Calculated properties

We ran rev-vdW-DF2 on the reaction Ru(chd)(CO)3* → Ru(CO)3* + chd* on Ru(10-15) precovered with 5.9 NH per nm² (1.69 nm² cell, chd: 1,3-cyclohexadiene) (remark: the layer rearranges into a higher form than its reference, and a lower one may exist; the search may have missed a lower arrangement of the layer; DFT didn't follow the whole path) and found that its dTS(Ru-C), breaking bond is 2.62 Å, its modulus of the imaginary harmonic frequency of the transition structure on a rigid slab is 37 1/cm, its transition-state net Bader charge of the adsorbate is -1.21 e and its ZPE(TS) − ZPE(reactant state) is -0.09 eV.